formula  space group  system  functional  ionization potential [eV]  experiment
BiSeI  P21/m  sheet, 2 layers  LAK  6.27  BiSeI (Pnma): ionisation energy 6.3 eV (approximate, BiOI contamination on sample surface)